Calculated properties

| Crystal | System | Functional | Remark | Harmonic frequency ω [cm^-1] |
|---|---|---|---|---|
| amorphous SiO2 after drying (1.4 free OH/nm², with strained, exposed Si) | band of the bend of OH bonded to Si (mixed with the Si-O stretch of OH bonded to Si; motion of the slab's own bonds; the higher in wavenumber of 2 such; one mode per cell), computational cell 1.5 nm² in area | rev-vdW-DF2 | such values missed their lab check in r2SCAN+rVV10; one small patch, and a learned potential made the glass | 851 |